First-principles data

harmonic transition-state theory on optB88-vdW//rev-vdW-DF2 run on dissociation of adsorbed CH₂CHCHCH₂ into adsorbed CH₂CHCHCH and H on Ir(100) (remark: the same calculation in rev-vdW-DF2 missed its lab check on barriers) finished: log10 of the forward rate coefficient in s⁻¹ at 200 °C = 8.8, log10 of the forward rate coefficient in s⁻¹ at 300 °C = 9.5, log10 of the forward rate coefficient in s⁻¹ at 400 °C = 10.0, log₁₀(k_−1/s⁻¹), reverse step, per site with θ = 1 for each reacting adsorbate, T = 300 °C = 6.9, log10 γ at 300 °C, γ = reaction probability per gas-surface collision = 0.0
harmonic transition-state theory on optB88-vdW//rev-vdW-DF2 run on elementary step H₂* → 2H* on Rh(111) in the presence of 4.0 CHC* per nm², 1.01 nm² cell (remark: the same calculation in rev-vdW-DF2 missed its lab check on clean surfaces' barriers; the surface itself rearranges; an adsorbed state may be short-lived) finished: log10 of the forward rate coefficient in s⁻¹ at 200 °C = 13.0, log10 of the forward rate coefficient in s⁻¹ at 300 °C = 13.1, log10 of the forward rate coefficient in s⁻¹ at 400 °C = 13.1
harmonic transition-state theory on RPBE//rev-vdW-DF2 run on dissociation of adsorbed H₂O into adsorbed OH and H on Cl-precovered Mo(110) (5.3 Cl atoms per nm²), 1.12 nm² cell finished: log10 of the forward rate coefficient in s⁻¹ at 200 °C = 5.1, log10 of the forward rate coefficient in s⁻¹ at 300 °C = 6.5, log10 of the forward rate coefficient in s⁻¹ at 400 °C = 7.4, log₁₀(k_−1/s⁻¹), reverse step, per site with θ = 1 for each reacting adsorbate, T = 300 °C = -1.5